According to HSE06+D3, CH₄ (No. 217) (at 1 GPa) has a calculated Eg^dir of 9.699 eV.
At the SCAN level, SnTe (No. 194) shows a density of states N(E) averaged over approximately EF ± 0.2 eV of 0.156 states/eV per atom and a mean Fermi speed of 6.209 10⁵ m/s.
According to PBEsol, VZr₈ (No. 139) (-3% biaxial strain in the (001) plane) (remark: doubtful) has an elastic strain energy of 3.548 meV atom⁻¹.
At the r²SCAN level, HfZrAsP (P-6m2) shows a C33 of 250.5 GPa, a C44 of 127.3 GPa, a Poisson's ratio (Hill) of 0.247, a polycrystalline P-wave velocity of 5.555 km s⁻¹, a polycrystalline transverse sound velocity of 3.218 km s⁻¹ and a Debye characteristic temperature from elastic data of 397.9 K.